Calculated properties

compound	symmetry	case	theory	remark	result
ScAgSnS4	Imma	neutral V_Ag, 28-atom cell, from the pure elements	HSE06	doubtful: it includes the strain energy of another functional's geometry	defect formation energy 1.95 eV
Ti2GaC	R3m	Si_C, 1 in 7	LDA	doubtful: it includes the strain energy of another functional's geometry	substitution energy 3.12 eV